DFT results

crystal & case & theory & remark & TS energy relative to separated reactants [eV] & reaction barrier from the adsorbed state [eV] \\
\hline
amorphous SiO2 with 4.1 OH per nm² & reaction [C2H2N3]* + HfCp(NMe2)3 → NMe2* + [C2H2N3]Hf(C5H5)(NMe2)2 (HfCp(NMe2)3 = (cyclopentadienyl)tris(dimethylamido)hafnium) at a full inhibitor layer of 1,2,4-triazole (bound by triazole + OH* → C2H2N3* + H2O; 3.4 per nm²), 1.45 nm² cell & r²SCAN+rVV10 & not checked against measurements; a higher saddle may lie on the way; an unconfirmed saddle; one patch of a glass that a learned potential made; the slab has a lower form & -0.58 & 0.33 \\